| Formula | Space group | Case | Theory | Long-wave refractive index by independent particles | Long-wave birefringence by independent particles |
|---|---|---|---|---|---|
| TiVO3 | #148 | gap: HSE06, wavelength: 589, thickness: 30 | r²SCAN+U with independent particles and HSE06's gap, at long wavelengths | 2.79 | 0.112 |
| Ca2FeOsO6 | #14 | gap: own, wavelength: 589, thickness: 50 | r²SCAN with independent particles and r²SCANh's gap, at long wavelengths | 2.55 | 0.029 |
| CsHgScSe3 | Cmcm | gap: HSE06, wavelength: 589, thickness: 500 | r²SCAN with independent particles and HSE06's gap, at long wavelengths | 2.54 | 0.313 |
| Mg2Ti3O8 | #2 | gap: G0W0, wavelength: 589, thickness: 500 | r²SCAN with independent particles and G0W0's gap, at long wavelengths | 2.04 | 0.200 |